Simulation summary

We ran r2SCAN+rVV10 on a (110) slab of AuCaPtSr [F-43m] (7.6 Å thick film) and found that its work function is 2.85 eV.
We ran HSE06 on a (010) slab of HfN2Nb [Pbcm] (10.5 Å thick film) and found that its work function is 3.44 eV.